a free-standing (001) film of 6 cation layers cut from monoclinic (P21/c) Hf0.5Zr0.5O2, Hf and Zr in alternate planes, 2×1 cell, bare, doped with 1 Ge for Hf per 53 Å² cell, dopants in the second cation layer at the face with the lower vacuum level before doping | PBEsol on r2SCAN+rVV10 geometries (remark: the same calculation in r2SCAN+rVV10 missed its lab check) | segregation energy from the film's middle (negative if favorable) -0.070 eV per Ge